Q: What does DFT (PBEsol) give for the (11-20) facet of TaVN2 [P-6m2] (film thickness 5.7 Å)?
A: The density of electronic states g(E) within roughly 0.2 eV on either side of the Fermi level is 0.738 states/eV per atom.

Task: estimate the PET-OMat-S (machine-learned potential) result for the (10-10) facet of hexagonal rhenium diboride (film thickness 5.0 Å).
Answer: surface energy per unit area 3.0 J/m²